## Hf5C3N2 [C2/m, #12], S_C (site 1 of 2), 1 in 9
MACE-MPA-0 (machine-learned potential) results
substitution energy E_sub: -0.14 eV

## Ag5CuGe2 [Pmm2, #25], Zn_Ge (site 1 of 2), 25% Zn
vdW-DF results
N(E) within ~0.4 eV of EF: 0.326 states/eV per atom